DFT results

Crystal & Symmetry & System & Theory & Remark & Formation energy [eV] \\
\hline
Rh2ZnB & P21/m, No. 11 & neutral Rh on the Zn site (Rh_Zn), 32-atom supercell, referenced to the pure elements & SOGGA11 & doubtful: it includes the strain energy of another functional's geometry & 1.19 \\
Y$_{8}$As$_{3}$Te$_{4}$Se & R$\bar{3}$m, no. 166 & neutral interstitial tellurium, 32-atom simulation cell, with respect to the elemental phases & MACE-MPA-0 (machine-learned potential) & - & 3.05 \\
YScAgCu & P4mm, no. 99 & neutral silver on the yttrium site, 32-atom simulation cell, with respect to the elemental phases & HSE06 & doubtful: it includes the strain energy of another functional's geometry & 0.65 \\
Li2CdGe & Fm-3m & neutral Ge vacancy, 32-atom cell, from the pure elements & PBEsol & - & 0.87 \\